First-principles data

compound & symmetry & case & theory & remark & result \\
\hline
SiHCl3(ads) → SiHCl2(ads) + Cl(ads) on Si-terminated CoSi2(111), iPr-dad-precovered at 0.7 nm⁻² & - & 1.49 nm² cell, iPr-dad: 1,4-diisopropyl-1,4-diazabutadiene & RPBE//rev-vdW-DF2 & - & reverse Ea relative to isolated adsorbed products 1.68 eV; apparent activation energy relative to the gas-phase reactant 1.29 eV \\
gaseous GaMe2(hmds)⁻ & - & doublet, anion of: (bis(trimethylsilyl)amido)dimethylgallium & ωB97X-D3(BJ) & - & zero point energy (ZPE) 8.166 eV \\
4H-SiC & P63mc & F on C's site next to Mg on Si's site, 4H polytype, charge -1, on the C site with 4 Si at 1.89 Å and the Si site with 4 C at 1.89 to 1.90 Å, atom: F with 1 Si at 1.64 Å and 1 Mg at 1.90 Å, part of the defect & r2SCAN & - & net Bader charge on F in the ground state -0.95 e \\
amorphous InGaZnO4 surface carrying 6.9 × 10¹⁴ OH/cm² & - & band of the bend of OH bonded to Ga and In (one mode per cell) at the reacting site after the step O-HfCl3* + H2O → O-HfCl2(OH)* + HCl (earlier: HfCl4 binds at O-H and loses Cl as HCl), computational cell 1.2 nm² in area & r2SCAN+rVV10 & not checked against measurements; one small patch, and a learned potential made the glass; other bonds also changed, which the equation doesn't show; the product may have lower forms & surface-normal component of the infrared intensity per cell 0.0 km/mol \\
ordered Mg0.5Zn0.5Se & P-4m2 & substitutional rhenium impurity at the zinc site, chemically ordered alloy & HSE06 & a charge may not be stable & most positive stable charge state 3 e \\
(001)-oriented anatase TiO2 after surface hydroxylation (4.7 × 10¹⁴ terminal OH groups/cm²) & - & C atom (in C12H21O2Ti; bonded to 3 H and C; one of 5 alike) of the adsorbed product of the step O-H* + Ti(C5Me5)(OMe)3 → O-Ti(C5Me5)(OMe)2* + MeOH, surface concentration Γ = 0.78 nm⁻² & r2SCAN ΔSCF on r2SCAN+rVV10 geometries & its lab check passed, but had no case like this; the real surface's full reconstruction is left out; the product may have lower forms & C 1s binding energy (referenced to the vacuum level of the adsorbate-free surface, calibrated to one measured line) 290.50 eV \\
gaseous Ta(SiHCl2)(CH3)3Cl & - & - & ωB97X-D3(BJ) & - & dipole moment 3.27 D \\
amorphous oxide with a metal composition of In:Ga:Zn = 1:3:2 & - & O atom (of a hydroxyl; neighbours Ga at 1.88 Å (which has 5 O), Zn at 2.10 Å (5 O); H at 0.971 Å; 0.97 Å from the defect) at an O vacancy holding two H (charge +2; as one H on metal and a hydroxyl; the missing O was bonded to 1 Ga and 3 Zn; nearest metals Zn at 1.8 Å, Zn at 1.9 Å, Ga at 2.2 Å, Zn at 2.9 Å and Ga at 3.3 Å) & r2SCAN & such values missed their lab check; a learned potential made the glass & nuclear quadrupole coupling constant C_Q of ¹⁷O -6.43 MHz; electric field gradient asymmetry parameter 0.78 \\